First-principles data

| Compound | Space group | Functional | m_e* at 2° from [10−1] [m_0] | Electron effective mass along [010] [m_0] | m_e* at 20° from [101] [m_0] |
|---|---|---|---|---|---|
| RaCl4 | C2/m | r²SCAN+rVV10 | 1.1 | 13 | 22 |